With SevenNet-l3i5 (machine-learned potential), we obtain for a Pb atom occupying a La lattice site (PbLa) in double perovskite GeLa2MgO6 (1 in 6) a substitutional energy of 6.97 eV.
Calculations on a Zr atom occupying a Ta lattice site (ZrTa) in MoTa2Ti (Immm) (1 in 18) with HSE06 (remark: doubtful: it includes the strain energy of another functional's geometry) yield a substitutional energy of 0.62 eV.
Calculations on Fe substituting for Zn in ZnGeO3 (Pnma) (1 in 8) with r²SCAN+rVV10 yield a substitutional energy of 0.86 eV.
Calculations on a Co atom occupying a Sc lattice site (CoSc) (site 2 of 2) in S3Sc2 (Fddd) (1 in 16) with r2SCAN yield a substitutional energy of 5.95 eV.